{"formula": "Ge2LaMn2", "sg": "No. 139", "xc": "r2SCAN meta-GGA", "average linear thermal expansivity at room temperature [ppm/K]": 12.9, "coefficient of thermal expansion at room temperature in the full quasiharmonic approximation [ppm/K]": 13.7, "mode-averaged Grüneisen parameter ⟨γ⟩ at room temperature": 1.48, "isochoric temperature derivative of pressure at room temperature [MPa/K]": 3.0, "zero-point volume expansion [% of volume]": 0.46, "300 K volume [Å³ per atom]": 19.99}
{"formula": "thiospinel CuIr2S4", "sg": "No. 227", "xc": "r2SCAN meta-GGA", "average linear thermal expansivity at room temperature [ppm/K]": 7.8, "average linear thermal expansion coefficient between 300 and 1000 K [ppm/K]": 8.7, "coefficient of thermal expansion at room temperature in the full quasiharmonic approximation [ppm/K]": 8.1, "thermal expansivity due to electrons [ppm/K]": 0.2, "mode-averaged Grüneisen parameter ⟨γ⟩ at room temperature": 1.29, "isochoric temperature derivative of pressure at room temperature [MPa/K]": 2.8}
{"formula": "Ba2CuO3", "sg": "No. 71", "xc": "r2SCAN meta-GGA", "average linear thermal expansivity at room temperature [ppm/K]": 12.8, "coefficient of thermal expansion at room temperature in the full quasiharmonic approximation [ppm/K]": 13.8, "mode-averaged Grüneisen parameter ⟨γ⟩ at room temperature": 1.58, "isochoric temperature derivative of pressure at room temperature [MPa/K]": 3.4, "zero-point volume expansion [% of volume]": 0.65, "300 K volume [Å³ per atom]": 17.26}
{"formula": "Gd3O7Ru", "sg": "No. 36", "xc": "r2SCAN meta-GGA", "average linear thermal expansivity at room temperature [ppm/K]": 2.8, "average linear thermal expansion coefficient between 300 and 1000 K [ppm/K]": 3.8, "coefficient of thermal expansion at room temperature in the full quasiharmonic approximation [ppm/K]": 2.5, "mode-averaged Grüneisen parameter ⟨γ⟩ at room temperature": 0.40, "isochoric temperature derivative of pressure at room temperature [MPa/K]": 1.0, "zero-point volume expansion [% of volume]": 0.52}